CoMn2S4 (No. 227); DFT (r2SCAN); interband contribution to ε_2 at 0.5 eV: 23; interband contribution to ε_2 at 0.75 eV: 15; interband contribution to ε_2 at 1 eV: 25; interband contribution to ε_2 at 1.25 eV: 10; interband contribution to ε_2 at 1.5 eV: 7.2; interband contribution to ε_2 at 2 eV: 6.0
LaAu4 (No. 139); DFT (r2SCAN); interband contribution to ε_2 at 3 eV: 6.7; interband contribution to ε_2 at 5 eV: 6.7
HfPtCu (I4mm); DFT (r2SCAN); interband contribution to ε_2 at 3 eV: 12; interband contribution to ε_2 at 5 eV: 14
La2Pd4AgAs3 (No. 115); DFT (r2SCAN); interband contribution to ε_2 at 0.5 eV: 62; interband contribution to ε_2 at 0.75 eV: 27; interband contribution to ε_2 at 1 eV: 22; interband contribution to ε_2 at 1.25 eV: 17; interband contribution to ε_2 at 1.5 eV: 17; interband contribution to ε_2 at 2 eV: 12
La2Pd3AlGe4 (No. 115); DFT (r2SCAN); interband contribution to ε_2 at 3 eV: 14; interband contribution to ε_2 at 5 eV: 8.1
Hf2CoZn (No. 123); DFT (r2SCAN); interband contribution to ε_2 at 0.5 eV: 31; interband contribution to ε_2 at 0.75 eV: 34; interband contribution to ε_2 at 1 eV: 30; interband contribution to ε_2 at 1.25 eV: 22; interband contribution to ε_2 at 1.5 eV: 21; interband contribution to ε_2 at 2 eV: 23
SrRh2InSn (No. 129); DFT (r2SCAN); interband contribution to ε_2 at 3 eV: 7.6; interband contribution to ε_2 at 5 eV: 4.1
VCrCoGa (No. 216); DFT (r2SCAN); interband contribution to ε_2 at 0.5 eV: 22; interband contribution to ε_2 at 0.75 eV: 29; interband contribution to ε_2 at 1 eV: 17; interband contribution to ε_2 at 1.25 eV: 14; interband contribution to ε_2 at 1.5 eV: 16; interband contribution to ε_2 at 2 eV: 28